DFT results

DFT (PBEsol) gives Fe3Ni (space group No. 71) (4 GPa) a volume of 10.8 Å³ per atom.
r²SCAN+SOC gives Ti3MoPb2 (space group No. 65) a density of states within about 0.2 eV of the Fermi level of 0.811 states/eV per atom.
DFT (PBEsol) gives Hf3ZrO8 (space group No. 121) (+2% (001) biaxial strain, out-of-plane dimension fixed) a lowest optical phonon at the zone centre (negative if imaginary) of -39.82 cm⁻¹, a mean electronic relative permittivity of 5.290, a long-wavelength refractive index (mean over directions) of 2.300 and a birefringence (extraordinary less ordinary index) of -0.162.
BLYP gives MoAu3Te4 (space group No. 215) a density of states within about 0.2 eV of the Fermi level of 1.022 states/eV per atom and a largest spin moment on one atom of 0.070 μB.
r2SCAN meta-GGA predicts that Mg2Nb2O7 (space group No. 12) has a mean distance from the Nb site to its 5 nearest neighbours of 1.943 Å.
SOGGA11-X predicts that RbUO3Cl (space group No. 11) (+2% [100] uniaxial strain) has a calculated smallest direct gap of 6.244 eV.
r2SCAN meta-GGA predicts that Mg6SiGe3 (space group No. 74) has a density of states within about 0.4 eV of the Fermi level of 0.274 states/eV per atom and an energy relative to the Amm2 order of 0.343 meV/atom.
MGGAC gives In3Ga2Sb4As (space group I-4m2) an electron effective mass of 0.07 electron masses.